Computed values

hydroxylated wurtzite ZnO(10-10) with 3.0 terminal OH, 3.0 bridging OH and 3.0 H2O per nm², surface Zn atom (bonded to 4 O, and to O of the adsorbate; 1.3 Å below the adsorbate-free surface's top heavy atom) beside reacted hexafluoroacetylacetone (enol) (split into C5HF6O2 (on Zn) and H (on O)), adsorbed at an areal density of 0.75/nm² by PBEsol ΔSCF on r2SCAN+rVV10 geometries (remark: its lab check passed, but had no case like this; its calibration, in a metal, may not carry over; other products may be lower) → binding energy Eb of the zinc 2p3/2 level with respect to the vacuum level of the surface without adsorbates (calibrated to one measured line) 1025.82 eV